First-principles data

Within optB88-vdW//rev-vdW-DF2, the dissociation of adsorbed SiCl2F2 into adsorbed SiClF2 and Cl on Ni/Si-terminated NiSi(010) (b < a < c setting) (remark: not checked against measurements) is found to have a reaction energy (each species adsorbed separately) of -1.02 eV.

Within r2SCAN+rVV10, a Si atom (in a molecule with no bond to the surface; bonded to 3 H and N) of intact adsorbed SiH3(NiPr2) on adsorbate-free Ir (111) facet (coverage = 0.98/nm2) (remark: at best metastable, as a reacted form is lower) is found to have a shortest bond length Si-H of 1.48 Å, a longest bond length Si-H of 1.49 Å, a bond length Si-N of 1.72 Å and a height above the adsorbate-free surface's top heavy atom of 6.1 Å.

An interstitial As atom in rock-salt PbSe (space group #225) was studied in r2SCAN+rVV10 with HSE06 band edges (remark: a lower state may be missing; such peaks were too low in GaN; this method missed its lab check on levels), where its emission peak if radiative (electron capture at charge 0) equals 0.22 eV.

A Ga atom (bonded to 5 O; 3.92 Å from the defect) (the lower in coupling of 2 such) at an O vacancy holding one H (charge +1; as H on metal; the missing O was bonded to 3 In and 1 Ga; nearest metals Ga at 1.9 Å, In at 2.1 Å, In at 2.3 Å, In at 2.7 Å and In at 3.6 Å) in amorphous In-Ga-O with In:Ga = 1:2 was studied in DFT (r2SCAN) (remark: such values missed their lab check; a learned potential made the glass; the sign means little, as η is near 1), where its quadrupole coupling C_Q of ⁷¹Ga equals -22.2 MHz and its field-gradient asymmetry η equals 0.99.

Within PBEsol ΔSCF on r2SCAN+rVV10 geometries, a C atom (in a molecule with no bond to the surface; bonded to 3 C and Hf; one of 2 alike) of intact adsorbed Hf(MeCp)2Me(OMe) on silylated SiO2 (α-cristobalite, (101) face) with 2.4 –OSi(CH₃)₃ and 2.4 residual OH per nm² (coverage = 0.61/nm2) (remark: its lab check passed, but had no case like this; one of several forms of this termination) is found to have a core-level C 1s binding energy (from the vacuum level of the adsorbate-free surface, calibrated to one measured line) of 289.18 eV.

Interstitial Fe in α-Al2O3 (space group R-3c) (charge +3, 1 unpaired electron, no free-carrier scattering, 1e20 defects/cm³, averaged over directions) was studied in PBEsol (partly with r2SCAN force constants) + T-matrix and Boltzmann transport (remark: the same calculation in r2SCAN missed its lab check on dopants that give free carriers; the defect's scattering is probably a little low; leaves out scattering by the defect's spin or reorientation; sensitive to a small gap between the defect's levels), where its lattice thermal conductivity at 300 K (with only the defect's force-constant change, as if it had no mass) equals 27.6 W/(m K).

Within DD-PBE0 on HSE06 geometries, an As dopant on a Ga site in zinc-blende GaP (space group #216) (charge -1, spin 1/2, about C3v symmetry, nucleus: Ga with 4 P at 2.35 to 2.36 Å, 6.97 Å from the atom with the most spin, mean of 3 alike) (remark: a mean over unlike nuclei or directions; the isotropic part lacks core polarization) is found to have an isotropic ⁶⁹Ga hyperfine coupling a of 31.6 MHz and an axial ⁶⁹Ga hyperfine coupling b (A∥ = a + 2b) of 1.16 MHz.

(10-10) cleavage through a layer of substitutional Si on N sites in AlN (space group #186) (hexagonal wurtzite, silicon sheet concentration 1.62 atoms per nm² or 1 for every 4 primitive 2D cells, uncharged cell, split between atomic planes spaced 1.79 Å, each surface exposing both Al and N) was studied in HSE06 on r2SCAN geometries (remark: not checked against measurements; may depend on the slab's thickness), where its change in the relaxed work of separation per Si atom (its segregation energy from the crystal to the new surface, negative if it embrittles) equals -4.98 eV, its relative change in the relaxed work of separation (from the pure crystal's) equals -27.6 % and its relaxed work of separation (both faces together) equals 3.38 J/m².